Simulation summary

According to r2SCAN, rhombohedral Ti2Al4C5 [R-3m] has a net moment of 0.00 μB per atom.
At the r2SCAN+rVV10 level, the (112) surface of Rh2PdGa4 [P4/mmm] shows a surface energy of 1.31 J/m².
At the r2SCAN+rVV10 level, trigonal La3Dy3Cu2Si2S14 [P3] shows a shear modulus of 38 GPa and a Young's modulus of 97 GPa.
According to r2SCAN, trigonal Y4Cu2Te3 (01-11) [P-3m1] has a surface energy of 0.83 J/m².